Ta5Ru intermetallic in C2/m, (100) facet, 19.4 Å thick film by r²SCAN => mean distance to the closest neighbouring atom 2.746 angstrom, vertical distance between the film's topmost and bottommost nuclei 17.60 angstrom, minimum distance between any two atoms 2.631 angstrom
ordered In0.75Al0.25N in P3m1, Al-site Sn (Sn_Al) (site 2 of 2), dopant: Sn, 25% by rev-vdW-DF2 => calculated E_LUMO − E_HOMO 0.000 eV
Mn3NiSn8 intermetallic in P422 by BEEF-vdW (remark: not the ground state) => magnetic moment 0.7 μB per atom
Sc2LiGa2 intermetallic in P4/mbm by HSE12s => average DOS within approximately ±0.4 eV of the Fermi level 0.580 states/eV per atom